First-principles data

In3Ga3AlBN8 in Cm
functional: PET-MAD-S 1.6 (machine-learned potential)
remark: doubtful: the cell and its end members may not have kept one structure
excess enthalpy over a mechanical mixture of Cm In3Ga3Al2N8 and Cm In3Ga3B2N8: 45.20 meV per atom